Computed values

Calculations on interstitial F in niobium monocarbide (NbC) [Fm$\bar{3}$m, No. 225] (alternative low-energy site, F kicks out a host C atom and occupies its site, coordinated by 6 Nb and 4 C, 0.42 Å from the nearest ideal C position, with host C displaced off-lattice) with r2SCAN meta-GGA yield a F vibrational energy ħω (lowest of three modes, frozen host lattice) of 32 meV, an intermediate ħω of the three localized F modes in a rigid host lattice of 34 meV and a ħω_max of the three F modes (fixed host) of 42 meV.